(benzene)(1,3-cyclohexadiene)ruthenium adsorbed on dried amorphous SiO2, with strained, exposed Si and 1.4 free OH per nm², coverage 0.69 per nm², intact; ωB97M-V//r²SCAN+rVV10 (remark: the same calculation in r2SCAN+rVV10 missed its lab check; one small patch, and a learned potential made the glass; the surface is metastable, as it has a lower form); adsorption energy E_ads (negative = exothermic) -1.22 eV
PCl3 on hydroxylated monoclinic ZrO2(-111) with 4.5 bridging OH per nm², coverage 0.75 per nm², reacted: split into PCl (on O) and 2 × Cl (on Zr), 2 P-Cl bonds opened; r²SCAN+rVV10 (remark: not checked against measurements; other products may be lower); reaction energy for chemisorption from the gas, with reaction at the surface (negative = exothermic) -2.08 eV
interstitial H at the coincidence interface of Al-terminated θ-CuAl2(001) with O-terminated α-quartz SiO2(0001), one impurity atom per 1.08 nm², near-coincidence match of 3:5 surface cells, in-plane rotation 15°, misfit accommodated by straining SiO2 3.5% and -0.4%; DFT (r2SCAN) (remark: not checked against measurements; an idealized interface, with no sites tried inside the SiO2; the partner has distorted; the conductor would break within itself first; the fracture surfaces are metastable; the bare oxygen-rich face may have a lower form); free-surface segregation energy (interstitial, bulk CuAl2 reference, solute on the CuAl2 fracture face, negative = binding) -0.51 eV
antipolar Pbca phase of Hf0.5Zr0.5O2 with Ca and W substituted on 6.25% and 6.25% of the cation sites, respectively, cell and ions relaxed to zero stress, single Hf14Zr14Ca2W2O64 SQS cell; DFT (LDA) (remark: not checked against measurements); minimum pseudocubic lattice parameter 4.974 Å; intermediate pseudo-cubic cell parameter 5.026 Å; longest cell edge in the pseudocubic setting 5.189 Å
an intermediate of the gas-phase ligand exchange AlF3 + AlH3 → AlHF2 + AlH2F, singlet, with both the old and the new bonds; PW6B95-D3(BJ)//ωB97X-D3(BJ) (remark: not checked against measurements); ΔH(298 K) relative to separated reactants -166.5 kJ mol⁻¹
an adlayer of atomic O on Si-terminated tetragonal WSi2(112), 1.24 nm² cell; r²SCAN+rVV10//rev-vdW-DF2 (remark: not checked against measurements; the surface itself rearranges; lies above a mixture of thinner and denser layers in rev-vdW-DF2); adlayer formation energy per adsorbate at 7.2/nm², with gas-phase O2 as the reference state -3.64 eV; adlayer formation energy per adsorbate at 9.6/nm², with gas-phase O2 as the reference state -3.82 eV
asymmetric 48.9° grain boundary (1 -4 0)/(-10 -2 7) (Σ51) in bcc W; DFT (r2SCAN) (remark: not checked against measurements); grain boundary energy 2.93 J m⁻²
the product complex of the gas-phase abstraction PtF6 + SiH3 → PtF5 + SiH3F, doublet; ωB97X-D3(BJ); entropy relative to the separated reactants at 298 K and 1 bar -129.3 J/(mol K); Hirshfeld charge of the first reactant fragment -0.31 e; summed atomic spin populations Σρ_spin of the reactant 1 fragment 1.00